## wurtzite aluminum nitride [#186], hafnium-germanium pair (Hf_Al–Ge_Al), charge +1, spin 1/2, about C1 symmetry, nucleus: N with 2 Al at 1.87 to 1.88 Å, 1 Ge at 1.94 Å and 1 Hf at 2.05 Å, 1.94 Å from the atom with the most spin
hybrid DFT (HSE06) results
remark: this charge is never the stable one
isotropic hyperfine parameter A_iso of ¹⁴N: 35.2 MHz
axial part b of the ¹⁴N hyperfine interaction (A∥ = a_iso + 2b): 5.45 MHz
spin-up minus spin-down electron count in the atom's Voronoi cell: 0.116 electrons
s-projected spin magnetization within the atom's PAW sphere: 0.012 electrons
p-orbital spin population in the atom's PAW sphere: 0.066 electrons